DFT results

When the gas-phase dissociative ionization e⁻ + VCl3(NMe2) → VCl2(NMe2) + Cl⁺ + 2 e⁻ is calculated with B2GP-PLYP-D3(BJ)//ωB97X-D3(BJ) (remark: not checked against measurements; spin-contaminated), the thermodynamic threshold (T = 0 K) is 15.78 eV.

We ran ωB97M-V//ωB97X-D3(BJ) on the gas-phase dissociative ionization e⁻ + SiBr(OMe)3 → SiBr(OMe)2 + OCH3⁺ (rearranged) + 2 e⁻ (remark: not checked against measurements) and found that its thermodynamic threshold (T = 0 K) is 12.37 eV.

When the gas-phase ion-pair formation e⁻ + Nb(NtBu)H3 → NbH3⁻ + NtBu⁺ (rearranged) + e⁻ is calculated with ωB97M-V//ωB97X-D3(BJ) (remark: not checked against measurements; unsure, as CCSD(T) disagrees; the double hybrid and the other functionals disagree), the thermodynamic threshold (T = 0 K) is 10.45 eV.

When the gas-phase ion-pair formation e⁻ + AlMe(NEtMe) → Al(NEtMe)⁺ + CH3⁻ + e⁻ is calculated with PBE0-D3(BJ)//ωB97X-D3(BJ) (remark: not checked against measurements), the thermodynamic threshold (T = 0 K) is 9.40 eV.

We ran r2SCAN-D4//ωB97X-D3(BJ) on the gas-phase dissociative electron attachment e⁻ + GeMe(NH2) → GeMe + NH2⁻ (remark: not checked against measurements) and found that its thermodynamic threshold (T = 0 K) is 3.12 eV.

We ran r2SCAN-D4//ωB97X-D3(BJ) on dissociative ionization of gaseous TeH(SH) by electron impact to give TeH + SH⁺ + 2 e⁻ (remark: not checked against measurements) and found that its thermodynamic threshold (T = 0 K) is 12.46 eV.

We ran B2GP-PLYP-D3(BJ)//ωB97X-D3(BJ) on the gas-phase ion-pair formation e⁻ + SnH2Me2 → SnHMe2⁺ + H⁻ + e⁻ (remark: not checked against measurements) and found that its thermodynamic threshold (T = 0 K) is 9.29 eV.

When Br⁺ fragment ion production via e⁻ + MgBr<sub>2</sub> → MgBr + Br⁺ + 2e⁻ in the gas phase is calculated with CCSD(T)//ωB97X-D3(BJ) (remark: not checked against measurements), the thermodynamic threshold (T = 0 K) is 15.77 eV.

When the gas-phase dissociative electron attachment e⁻ + ZrCpBr → ZrBr + Cp⁻ is calculated with r2SCAN-D4//ωB97X-D3(BJ) (remark: not checked against measurements; a ground state's spin is unsure), the thermodynamic threshold (T = 0 K) is 3.07 eV.

When the gas-phase dissociative electron attachment e⁻ + MoCpH(CO)3 → MoH(CO)3 + Cp⁻ is calculated with ωB97M-V//ωB97X-D3(BJ) (remark: not checked against measurements), the thermodynamic threshold (T = 0 K) is 3.25 eV.

When the gas-phase dissociative ionization e⁻ + MoCl4(NCMe)2 → MoCl3(NCMe)2⁺ + Cl + 2 e⁻ (NCMe: acetonitrile) is calculated with PBE0-D3(BJ)//ωB97X-D3(BJ) (remark: not checked against measurements), the thermodynamic threshold (T = 0 K) is 8.86 eV.

When the gas-phase dissociative ionization e⁻ + Sn(NMe2)4 → Sn(NMe2)3⁺ + NMe2 + 2 e⁻ is calculated with PBE0-D3(BJ)//ωB97X-D3(BJ) (remark: not checked against measurements), the thermodynamic threshold (T = 0 K) is 8.50 eV.

When the gas-phase dissociative ionization e⁻ + MoO(NMe2)2 → Mo(NMe2)2 + O⁺ + 2 e⁻ is calculated with PBE0-D3(BJ)//ωB97X-D3(BJ) (remark: not checked against measurements), the thermodynamic threshold (T = 0 K) is 20.25 eV.

We ran B2GP-PLYP-D3(BJ)//ωB97X-D3(BJ) on e + SiH<sub>2</sub>(NH<sub>2</sub>) → H + SiH(NH<sub>2</sub>)+ + 2e (dissociative ionization, gas phase) (remark: not checked against measurements) and found that its thermodynamic threshold (T = 0 K) is 10.51 eV.

We ran r2SCAN-D4//ωB97X-D3(BJ) on the gas-phase ion-pair formation e⁻ + InMe(NMe2)2 → In(NMe2)2⁺ + CH3⁻ + e⁻ (remark: not checked against measurements; a ground state's spin is unsure) and found that its thermodynamic threshold (T = 0 K) is 8.93 eV.

We ran ωB97M-V//ωB97X-D3(BJ) on the gas-phase ion-pair formation e⁻ + GeMe(NMe2) → GeMe⁺ + NMe2⁻ + e⁻ (remark: not checked against measurements) and found that its thermodynamic threshold (T = 0 K) is 9.67 eV.

We ran ωB97M-V//ωB97X-D3(BJ) on the gas-phase dissociative electron attachment e⁻ + HfCpBr3 → HfBr3⁻ + Cp (remark: not checked against measurements) and found that its thermodynamic threshold (T = 0 K) is 3.20 eV.

When the gas-phase dissociative ionization e⁻ + Ta(SiMe3)Cl4 → TaCl4⁺ + SiMe3 + 2 e⁻ is calculated with PBE0-D3(BJ)//ωB97X-D3(BJ) (remark: not checked against measurements), the thermodynamic threshold (T = 0 K) is 9.20 eV.

When the gas-phase dissociative ionization e⁻ + SiMe2Br → SiMe2⁺ + Br + 2 e⁻ is calculated with r2SCAN-D4//ωB97X-D3(BJ) (remark: not checked against measurements), the thermodynamic threshold (T = 0 K) is 10.93 eV.

When the gas-phase dissociative ionization e⁻ + SnMe3Et → SnMe3⁺ + C2H5 + 2 e⁻ is calculated with ωB97M-V//ωB97X-D3(BJ) (remark: not checked against measurements), the thermodynamic threshold (T = 0 K) is 9.10 eV.

When the reaction TiBr<sub>4</sub>(g) + e⁻ → TiBr<sub>3</sub>(g) + Br⁻(g) is calculated with CCSD(T)//ωB97X-D3(BJ) (remark: not checked against measurements; some of this molecule's thresholds have a large triples correction), the thermodynamic threshold (T = 0 K) is 0.09 eV.

When the gas-phase dissociative ionization e⁻ + SnMe3(CH2Ph) → SnMe3 + CH2Ph⁺ + 2 e⁻ is calculated with r2SCAN-D4//ωB97X-D3(BJ) (remark: not checked against measurements), the thermodynamic threshold (T = 0 K) is 9.57 eV.

We ran r2SCAN-D4//ωB97X-D3(BJ) on the gas-phase ion-pair formation e⁻ + WCp(NO) → W(NO)⁺ + Cp⁻ + e⁻ (remark: not checked against measurements; a ground state's spin is unsure) and found that its thermodynamic threshold (T = 0 K) is 10.58 eV.

When the gas-phase dissociative ionization e⁻ + GeMe(NH2)3 → GeMe(NH2)2 + NH2⁺ + 2 e⁻ is calculated with B2GP-PLYP-D3(BJ)//ωB97X-D3(BJ) (remark: not checked against measurements), the thermodynamic threshold (T = 0 K) is 14.82 eV.

When the gas-phase dissociative ionization e⁻ + RuMeF2 → RuMeF + F⁺ + 2 e⁻ is calculated with ωB97M-V//ωB97X-D3(BJ) (remark: not checked against measurements), the thermodynamic threshold (T = 0 K) is 22.11 eV.

We ran PBE0-D3(BJ)//ωB97X-D3(BJ) on the dipolar dissociation (DD) channel e + Ti(O)H<sub>2</sub> → O⁻ + [TiH<sub>2</sub>]⁺ + e (gas phase, rearranged cation) (remark: not checked against measurements) and found that its thermodynamic threshold (T = 0 K) is 12.20 eV.

We ran ωB97M-V//ωB97X-D3(BJ) on the Br-loss channel forming MgCl⁻ in DEA to gaseous MgClBr (remark: not checked against measurements) and found that its thermodynamic threshold (T = 0 K) is 2.48 eV.

We ran ωB97M-V//ωB97X-D3(BJ) on the gas-phase dissociative ionization e⁻ + B(vinyl)Cl2 → B(vinyl)Cl + Cl⁺ + 2 e⁻ (remark: not checked against measurements) and found that its thermodynamic threshold (T = 0 K) is 18.29 eV.

When the process SiH<sub>2</sub>(C<sub>2</sub>H<sub>4</sub>)(g) + e⁻ → SiH(C<sub>2</sub>H<sub>4</sub>)⁺(g, rearranged) + H(g) + 2e⁻ is calculated with ωB97M-V//ωB97X-D3(BJ) (remark: not checked against measurements), the thermodynamic threshold (T = 0 K) is 10.46 eV.

We ran B2GP-PLYP-D3(BJ)//ωB97X-D3(BJ) on the gas-phase dissociative ionization e⁻ + GeCpMe3 → GeMe3⁺ + Cp + 2 e⁻ (remark: not checked against measurements) and found that its thermodynamic threshold (T = 0 K) is 9.13 eV.

We ran r2SCAN-D4//ωB97X-D3(BJ) on electron-impact ion-pair formation from gas-phase SiH<sub>2</sub>(AsH<sub>3</sub>) producing SiH<sub>2</sub>⁻ and AsH<sub>3</sub>⁺ (remark: not checked against measurements) and found that its thermodynamic threshold (T = 0 K) is 9.31 eV.

We ran PBE0-D3(BJ)//ωB97X-D3(BJ) on the gas-phase dissociative ionization e⁻ + GeH(vinyl) → Ge(vinyl)⁺ + H + 2 e⁻ (remark: not checked against measurements) and found that its thermodynamic threshold (T = 0 K) is 9.68 eV.